DFT results

Q: What does r²SCAN+rVV10 with HSE06 band edges give for CuGaS2(101) [I-42d] with a RbNdSe2(10-14) [R-3m] overlayer (remark: 4f levels left out)?
A: The valence-band offset (RbNdSe2 minus CuGaS2) is -0.345 eV and the conduction-band offset (RbNdSe2 minus CuGaS2) is -0.0204 eV.

Q: What does r²SCAN+rVV10 with HSE06 band edges give for TlSbTe2(11-20) [R-3m] with a HfS2(0001) [P-3m1] overlayer?
A: The valence-band offset (HfS2 minus TlSbTe2) is -1.42 eV and the conduction-band offset (HfS2 minus TlSbTe2) is 0.311 eV.

Q: What does r²SCAN+rVV10 with HSE06 band edges give for I-42m Cu2ZnGeS4(001) on Cmcm La3TaO7(100)?
A: The valence-band offset (Cu2ZnGeS4 minus La3TaO7) is 1.62 eV and the conduction-band offset (Cu2ZnGeS4 minus La3TaO7) is -1.64 eV.

Task: estimate the r²SCAN+rVV10 with HSE06 band edges result for SrHfO3(010) [Pnma] with a BeTe(110) [F-43m] overlayer, coincidence cell 3.
Answer: valence-band offset (BeTe minus SrHfO3) 3.70 eV and conduction-band offset (BeTe minus SrHfO3) 0.338 eV

Task: estimate the r²SCAN+rVV10 with HSE06 band edges result for CaTiO3(100) [Pnma] with a GaO2H(100) [Pnma] overlayer.
Answer: valence-band offset (GaO2H minus CaTiO3) -0.100 eV and conduction-band offset (GaO2H minus CaTiO3) 1.50 eV

Task: estimate the r²SCAN+rVV10 with HSE06 band edges result for C2/c CaAl4O7(110) on Fm-3m KF(100).
Answer: valence-band offset (CaAl4O7 minus KF) 2.77 eV and conduction-band offset (CaAl4O7 minus KF) 0.254 eV

Q: What does r²SCAN+rVV10 with HSE06 band edges give for InP(100) [F-43m] with a Ba4Sb2O(001) [I4/mmm] overlayer?
A: The valence-band offset (Ba4Sb2O minus InP) is 0.713 eV and the conduction-band offset (Ba4Sb2O minus InP) is 0.287 eV.

Task: estimate the r²SCAN+rVV10 with HSE06 band edges result for As2Te3(001) [C2/m] with a ZrGeTe4(010) [Cmc21] overlayer.
Answer: valence-band offset (ZrGeTe4 minus As2Te3) -0.0116 eV and conduction-band offset (ZrGeTe4 minus As2Te3) -0.0386 eV

Task: estimate the r²SCAN+rVV10 with HSE06 band edges result for Fe3Al2Si3(001) [P-1] with a Sr2NBr(0001) [R-3m] overlayer.
Answer: valence-band offset (Sr2NBr minus Fe3Al2Si3) -0.998 eV and conduction-band offset (Sr2NBr minus Fe3Al2Si3) 0.876 eV

Q: What does r²SCAN+rVV10 with HSE06 band edges give for SnO2(100) [P42/mnm] with a BaSnO3(110) [Pm-3m] overlayer?
A: The valence-band offset (BaSnO3 minus SnO2) is 0.162 eV and the conduction-band offset (BaSnO3 minus SnO2) is -0.106 eV.

Q: What does r²SCAN+rVV10 with HSE06 band edges give for Ge(110) [Fd-3m] with a CuAlSe2(110) [I-42d] overlayer?
A: The valence-band offset (CuAlSe2 minus Ge) is -1.34 eV and the conduction-band offset (CuAlSe2 minus Ge) is 0.296 eV.

Task: estimate the r²SCAN+rVV10 with HSE06 band edges result for SiO2(110) [I-42d] with an AgScO2(01-12) [R-3m] overlayer.
Answer: valence-band offset (AgScO2 minus SiO2) 2.07 eV and conduction-band offset (AgScO2 minus SiO2) -2.24 eV